When an O atom (bonded to 2 In and 1 Ga; 2.83 Å from the defect) at an O vacancy holding two H (charge +2; as one H on metal and a hydroxyl; the missing O was bonded to 1 In, 1 Ga and 1 Zn; nearest metals Ga at 1.6 Å, Zn at 2.0 Å, Zn at 3.0 Å, In at 3.0 Å and In at 3.6 Å) in low-density a-InGaZnO$_4$ model with ρ = 5.24 g·cm⁻³ is calculated with r²SCAN (remark: such values missed their lab check; a learned potential made the glass), the ¹⁷O quadrupolar coupling constant C_Q is 4.54 MHz and the quadrupole asymmetry parameter η is 0.38.
When the reaction O-H* + Hf(NMe2)4 → O-Hf(NMe2)3* + HNMe2 (Hf(NMe2)4 = tetrakis(dimethylamido)hafnium) at a full inhibitor layer of butanoic acid (bound by nPrCOOH + OH* → C4H7O2* + H2O; 3.4 per nm²), less one molecule per cell, on amorphous SiO$_2$ surface with an OH density of 4.1 nm⁻² (10 Pa gas pressure, 1.45 nm² cell) is calculated with transition-state theory on rev-vdW-DF2//r²SCAN+rVV10 (remark: not checked against measurements; from a constrained structure, not a true saddle; one patch of a glass that a learned potential made; the slab has a lower form; the true top may be higher; with estimated vibrations), the log10 of the first-order rate constant for reaction of the adsorbed species, in s⁻¹, at 250 °C is 10.6.